First-principles data

Within r2SCAN+D3(BJ), v(Mo)^0 in Mo2RhV3 (space group P4/mmm) (periodic cell with 24 atoms) is found to have a D(E) averaged from about 0.4 eV below to about 0.4 eV above E_F of 0.904 states/eV per atom.